WInO4 (Cmmm, No. 65), (010) facet, 7.0 Å film / HSE / computed electronic band gap 0.00 eV
HfTiPd4O12 (C2/m, No. 12) / DD-RSH-CAM / computed electronic band gap 2.71 eV
MgCd2Se2Te (P3m1, No. 156), (11-20) facet, 8.7 Å film / HSE / computed electronic band gap 2.46 eV
BaMgAu2Zn2 (P-3m1, No. 164), (10-10) facet, 3.9 Å film / HSE / computed electronic band gap 0.00 eV
Nb2WMo6 (C2/m) / WC / computed electronic band gap 0.00 eV
Zr2O2TeS (Imma, No. 74) / HSE06+D3 / computed electronic band gap 1.79 eV
MgLaCu2Al (I-4m2, No. 119) / HSE / computed electronic band gap 0.00 eV
Co5Pt6Cu, (010) film, about 11 Å thick ({110} on the underlying tetragonal axes), with Ni for the outermost Co / HSE / computed electronic band gap 0.00 eV
Zr2Ta6Rh (Immm, No. 71) / HSE / computed electronic band gap 0.00 eV
Co3AlSi5 (C2/c, No. 15), (100) facet, 11.4 Å film / HSE / computed electronic band gap 0.00 eV
Nb2Sn2Te5SSe2 (Cm, No. 8) / r²SCAN+D3(BJ) / computed electronic band gap 0.00 eV
BaCu4As2 (R-3m, No. 166), (10-10) facet, 3.6 Å film / r²SCAN / computed electronic band gap 0.00 eV
Pb5STe4 (R-3m, No. 166), (11-20) facet, 9.0 Å film / HSEsol / computed electronic band gap 1.49 eV
Sr2SnSb2 (P4/mbm, No. 127), (100) facet, 12.3 Å film / HSEsol+SOC / computed electronic band gap 0.00 eV
VW8 (I4/mmm), (100) surface, 4.7 Å film / HSE / computed electronic band gap 0.00 eV
Ag8Sn3 (C2/m, No. 12) / HSE / computed electronic band gap 0.00 eV
La2PbI2 (R-3m, No. 166), 2D form, 1 layer / r²SCAN+D3(BJ) / computed electronic band gap 0.53 eV
TaNbCrRu (P4mm) / HSE / computed electronic band gap 0.00 eV
KRuPb2O6 (P2_1/c, No. 14) / HSEsol / computed electronic band gap 0.00 eV
MgAg2GeO4 (I-4, No. 82), (100) facet, 5.0 Å film / HSE / computed electronic band gap 2.55 eV
SrTaNiAs2 (F222, No. 22) / r²SCAN+rVV10 / computed electronic band gap 0.00 eV
NiSe (R-3m), sheet, 1 layer / HSE06+D3(BJ) / computed electronic band gap 0.00 eV
Ag6SiSO8 (I4_1/amd, No. 141) / r²SCAN (remark: doubtful: the gap is so narrow that the bands may be crossed or inverted) / computed electronic band gap 0.08 eV
Ca2PdAu (Fm-3m, No. 225), (110) facet, 12.5 Å film / HSE / computed electronic band gap 0.00 eV